First-principles data

r²SCAN+rVV10 run on W(CO)6 on Ge(100)-(2×1) with each dimer atom capped by a single H, coverage 0.78 per nm², intact finished: adsorbate charge state from Bader charge analysis (net charge, electron gain negative) = -0.06 e, VL shift upon adsorption = 0.01 eV
rev-vdW-DF2 run on adsorbed SiH3CH3 on the Si-terminated (10-12) surface of NbSi2 at a preadsorbed Si coverage of 13.7 atoms nm⁻², 1.53 nm² cell (remark: the layer has a lower arrangement that the search missed) finished: sum of net atomic Bader charges over the adsorbate = -0.04 e, adsorbate-induced work function change = -0.10 eV, highest-frequency harmonic mode of the adsorbate = 3023 cm-1